First-principles data

Task: estimate the r2SCAN+D3(BJ) result for Sn2TiS3Se3 in P3m1.
Answer: ρ_calc 4.880 g/cm^3, ⟨dNN⟩ 2.571 Å, lattice constant a 3.665 Å, unit-cell edge length c 18.09 Å and average distance from the Ti site to its 6 nearest neighbors 2.528 Å

Q: What does r2SCAN give for CoCrF6 in R-3 (remark: not the ground state; doubtful: the run may have ended in a false, metastable or unconverged electronic or spin state; without LO-TO splitting)?
A: The highest optical phonon frequency at Γ is 755 1/cm.

Task: estimate the HSE06 result for TaCoNi2 in Fmmm (remark: doubtful: a missing or small moment may come from starting with too little spin, or none).
Answer: average DOS within approximately ±0.4 eV of the Fermi level 0.693 states/eV per atom

Task: estimate the PET-OMAD-S (machine-learned potential) result for YCuHfS4 in Imma.
Answer: volume per atom 20.7 Å^3/atom

Task: estimate the LDA result for ordered In2Sb0.5P0.5Bi in I-4.
Answer: volume per atom 32.5 Å^3/atom

Q: What does r2SCAN+D3(BJ) give for HfSn2S5Se in Cm (-3% [001] uniaxial strain)?
A: The lattice constant a is 13.78 Å, the unit cell dimension b is 3.675 Å, the unit-cell edge length c is 8.540 Å, the ρ_calc is 5.195 g/cm^3, the ⟨dNN⟩ is 2.561 Å and the minimum distance from S to its nearest neighbors is 2.523 Å.

Q: What does PBEsol give for Al4N2PAs in Cm?
A: The average DOS within approximately ±0.4 eV of the Fermi level is 0.141 states/eV per atom and the frequency of the highest optical mode at Γ in the computed cell is 645.0 1/cm.

Task: estimate the r2SCAN+SOC result for CsZnTlF4 in I4mm.
Answer: volume per atom 18.2 Å^3/atom

Q: What does PBEsol give for Li2BiAsO6 in C2?
A: The θD from the mean sound velocity is 363.9 K.

Task: estimate the r2SCAN result for Ba2ZrTiN4 in P4mm.
Answer: directional harmonic mean hole mass ⟨1/mh*⟩⁻¹ 0.563 mₑ

Q: What does PET-MAD-S 1.6 (machine-learned potential) give for ordered In0.75Al0.25 in Cmmm?
A: The lowest optical phonon frequency at Γ (imaginary shown as negative) is -32.25 1/cm.

Task: estimate the HLE17 result for ordered In0.5Al0.5Bi in R3m (in the InAlSb2 lattice).
Answer: calculated VBM–CBM gap 0.00 eV

Task: estimate the SevenNet-l3i5 (machine-learned potential) result for Hf2GeN in P63/mmc (-1.2% biaxial strain in the (0001) plane) (remark: without LO-TO splitting).
Answer: highest optical phonon frequency at Γ 418 1/cm

Q: What does r2SCAN give for Y2Ga2AlN5 in R-3m (remark: without LO-TO splitting)?
A: The highest optical phonon frequency at Γ is 679 1/cm.

Task: estimate the HSE06 result for Sn7C in P-43m.
Answer: volume per atom 29.4 Å^3/atom

Q: What does r2SCAN give for L12 Pt3In in Pm-3m (+1.2% uniaxial strain along [001])?
A: The average DOS within approximately ±0.2 eV of the Fermi level is 0.735 states/eV per atom, the mean carrier speed at the Fermi energy is 4.100 10⁵ m/s, the ΔE vs. the undeformed cell is 1.177 meV per atom and the uniaxial normal stress (compression negative) is 1.895 GPa.

Task: estimate the PBEsol result for ordered CsGaBr0.5Cl2.5 in P1 ((001) in-plane biaxial strain of +2%).
Answer: lowest optical phonon frequency at Γ (imaginary shown as negative) 26.54 1/cm, average ε∞ 2.749 and zero-frequency electronic refractive index (directional average) 1.658

Q: What does LDA give for TaMoCN in P-3m1?
A: The average DOS within approximately ±0.2 eV of the Fermi level is 0.228 states/eV per atom.

Task: estimate the HSE06 result for TiAs in P63/mmc (at 7.5 GPa).
Answer: volume per atom 16.1 Å^3/atom

Task: estimate the PBEsol+D3(BJ) result for SrAuSb in P-6m2.
Answer: average DOS within approximately ±0.2 eV of the Fermi level 0.199 states/eV per atom

Q: What does r2SCAN give for AlZr6Sn in P-6m2?
A: The average DOS within approximately ±0.2 eV of the Fermi level is 0.618 states/eV per atom.

Task: estimate the rev-vdW-DF2 result for NaBiTe2 in R-3m.
Answer: E_f -0.56 eV per atom

Q: What does SevenNet-l3i5 (machine-learned potential) give for ZrV4W in F-43m?
A: The lowest optical phonon frequency at Γ (imaginary shown as negative) is 48.89 1/cm.

Q: What does PBEsol give for Ca2PdO4 in Cmmm?
A: The volume per atom is 14.1 Å^3/atom.

Task: estimate the HSE06 result for LiTlTiF6 in P312.
Answer: calculated smallest valence-to-conduction band gap at the same k-point 5.345 eV

Q: What does MACE-MPA-0 (machine-learned potential) give for Ba2Zn3 in R-3m?
A: The polycrystalline shear modulus in the Voigt-Reuss-Hill approximation is 7.09 GPa, the Young's modulus (Voigt–Reuss–Hill average) is 18.82 GPa, the elastic tensor component C11 is 27.08 GPa, the elastic tensor component C12 is 13.86 GPa, the elastic tensor component C13 is 15.55 GPa and the elastic tensor component C33 is 19.99 GPa.

Q: What does HSE06 give for PdAuSn in I4mm?
A: The calculated VBM–CBM gap is 0.00 eV.

Q: What does r2SCAN0 give for CsKNa2Te2 in P4mm?
A: The calculated VBM–CBM gap is 3.64 eV.

Q: What does HSE06 give for rutile SnO2 in P42/mnm?
A: The E_f is -1.68 eV per atom.
As measured, it has a formation enthalpy of -577.63 kJ/mol (tetragonal, 298 K).

Task: estimate the HISS result for HfS (hafnium monosulfide) in I41md.
Answer: calculated smallest valence-to-conduction band gap at the same k-point 0.564 eV

Task: estimate the MACE-MPA-0 (machine-learned potential) result for Sr2PtAl in R3m (+1% [11-20] uniaxial strain).
Answer: ΔE vs. the undeformed cell 0.321 meV per atom and uniaxial normal stress (compression negative) 0.306 GPa

Q: What does MS-PBEl give for ordered Mg1.5Zn0.5PtSi in P3m1?
A: The volume per atom is 16.4 Å^3/atom.